First-principles data

PBE+D3(BJ) gives Ga₂AlSb₃ (gallium aluminum antimonide) (Imm2) a calculated minimum direct band gap of 0.440 eV.
DFT-PBEsol gives BaCaHf₂O₆ (barium calcium hafnium oxide) (P4/mmm) a calculated energy gap of 3.5 eV.